Computed values

r2SCAN gives Si substituting for Ge in CdZnGeO4 [I212121] (1 in 4) a substitution energy of -3.54 eV.